Simulation summary

| Compound | Case | Functional | Remark | Electronic contribution to the reaction energy [eV] | Reaction free energy at 200 °C with each gas at 1 bar [eV] | Reaction free energy at 300 °C with each gas at 1 bar [eV] | Reaction free energy at 400 °C with each gas at 1 bar [eV] |
|---|---|---|---|---|---|---|---|
| the reaction Rh(Me-amd)(CO)2(g) → Rh(s) + 1/2 CH3NC(CH3)NCH2(g) + HCN(g) + 2 CO(g) + CH4(g) | Me-amd: N,N'-dimethylacetamidinate | r2SCAN+rVV10//rev-vdW-DF2 | this method missed its lab check, putting depositions too far uphill | 2.81 | 0.14 | -0.35 | -0.84 |
| reaction Ni(EtCp)2(g) + 3 Al(N(CH3)2)3(g) → NiAl3(s) + 2 cyclo[C(CHCH3)CHCHCHCH](g) + 9 CH3NCH2(g) + 11/2 H2(g) | - | r2SCAN+rVV10//rev-vdW-DF2 | this method missed its lab check, putting depositions too far uphill | 14.69 | 3.89 | 2.03 | 0.15 |
| reaction 2/3 Al(CH3)3(g) + MoI4(g) → Mo(s) + 2/3 AlI3(g) + 2 CH3I(g) | - | r2SCAN+rVV10//rev-vdW-DF2 | this method missed its lab check, putting depositions too far uphill | -0.53 | -0.92 | -1.00 | -1.08 |
| reaction Ti(N(CH3)2)4(g) + Al(C2H5)3(g) → TiAl(s) + 2 HN(CH3)2(g) + 2 CH3NCH2(g) + 3 C2H4(g) + 3/2 H2(g) | - | optB88-vdW//rev-vdW-DF2 | this method missed its lab check, putting depositions too far uphill | 6.31 | 1.50 | 0.62 | -0.25 |
| the reaction 3 Al(CH3)3(g) + 1/2 [ScCl3]2(g) → Al3Sc(s) + 3 C2H6(g) + 3 CH3Cl(g) | - | RPBE//rev-vdW-DF2 | this method missed its lab check, putting depositions too far uphill | 2.39 | 2.24 | 2.15 | 2.09 |
| reaction 4 Al3Ti(s) + TiCpCl3(g) → 5 TiC(s) + 11 Al(s) + 1/2 [AlCl3]2(g) + 5/2 H2(g) | - | rev-vdW-DF2 | this method missed its lab check, putting depositions too far uphill | -2.73 | -4.58 | -4.82 | -5.07 |
| reaction Ru(MeCp)2(g) + 12 NH3(g) → Ru(s) + 12 HCN(g) + 19 H2(g) | - | optB88-vdW//rev-vdW-DF2 | this method missed its lab check, putting depositions too far uphill | 24.28 | 8.28 | 5.86 | 3.39 |
| the reaction 3 Rh(CH2CHCH2)(CO)2(g) + 4/3 Si3H8(g) → Rh3Si4(s) + 3 CH3CHCH2(g) + 6 CO(g) + 23/6 H2(g) | - | RPBE//rev-vdW-DF2 | this method missed its lab check, putting depositions too far uphill | -2.83 | -7.93 | -8.94 | -9.93 |